First-principles data

Calculations on Li2CePrO2Se2 in P4mm with r2SCAN shifted to the HSE06 gap yield a refractive index at 589 nm (across c) of 2.18 and a refractive index at 589 nm (along c) of 2.12. Calculations on NiRh6V5 in Immm, no. 71 with r2SCAN yield a log moment slope with log volume of 5.55 and a hydrostatic bulk modulus of 239 GPa. Calculations on Al20Cr2U in Fd-3m, no. 227 with r2SCAN yield a density of 3.99 g/cm³. With r2SCAN+rVV10, we obtain for Rb2NpCl8 in P-1 a hole mass (at 12° from a) of 33 m_e. Calculations on recoil-free γ-ray resonance absorption by gadolinium-155 in Bi3Cl4GdO4 in Pmm2, no. 25 with r2SCAN+rVV10 yield an isomer shift against a source in SmPd3 (Gd) of 0.56 mm/s, a quadrupole coupling (Gd) of 4.06 mm/s, a field gradient Vzz (Gd) of 9.23 ×10²¹ V/m² and a field gradient's asymmetry (Gd) of 0.37. With r2SCAN, we obtain for EuYGe2O7 in C2 a net moment of 0.55 μB/atom. Calculations on CuV(PO4)2 in P21/m with r2SCAN yield a nearest neighbours (P–O) of 1.50 Å, a nearest neighbours (Cu–O) of 1.87 Å and a nearest neighbours (V–O) of 1.89 Å. Calculations on Rb3Sb2ScSe6 in C2/m, no. 12 with r2SCAN+rVV10 yield an electrons per atom (filled shells, Rb 4p) of 6.0, a band centre from the valence band top (filled shells, Rb 4p) of -11.29 eV, an electrons per atom (filled shells, Sc 3d) of 1.6, an electrons per atom (filled shells, Sb 5s) of 1.9, a band centre from the valence band top (filled shells, Sb 5s) of -8.02 eV and an electrons per atom (filled shells, Sb 5p) of 2.4. Calculations on double perovskite Ca2FeWO6 in P21/c with r2SCAN+U yield a mean electron mass of 2.50 m_e. With r2SCAN+rVV10, we obtain for Cl6Ga2Hf in P-31m, no. 162 an energy above hull of 78 meV/atom, a cohesive energy of 3.84 eV/atom, a density of 3.39 g/cm³ and a formation energy with spin-orbit coupling of -1.543 eV/atom. With r2SCAN, we obtain for HfNb2Sb in Cmcm, no. 63 a plasma frequency of 3.36 eV, a rms Fermi velocity of 4.16 ×10⁵ m/s, a resistivity times mean free path of 19.8 ×10⁻¹⁶ Ω m², a lowest plasma frequency of 2.46 eV, a highest plasma frequency of 3.94 eV and a resistivity times mean free path along best axis of 14.5 ×10⁻¹⁶ Ω m². With HSE06, we obtain for AsCsP2Rb in Fmmm, no. 69 a computed band gap of 1.21 eV.